DFT results

Formula & System & Theory & Remark & Overall ESR hyperfine broadening from In, Ga and H nuclei (standard deviation σ) [mT] & rms width of the whole ESR spectrum from In, Ga and H hyperfine coupling with the dominant nucleus omitted [mT] & Spin participation ratio (as a fraction of a cell of about 170 atoms) \\
\hline
a-InGaZnO4 (cooling rate 270 K/ps) & O vacancy holding one H (charge 0; as H on metal; the missing O was bonded to 1 In, 1 Ga and 2 Zn; nearest metals Ga at 1.8 Å, Zn at 2.1 Å, In at 2.4 Å, Zn at 2.6 Å and Ga at 2.6 Å) & LAK on r2SCAN geometries & not checked against measurements; a learned potential made the glass; this form is never the stable one in HSE06 & 165.1 & 46.5 & 0.050 \\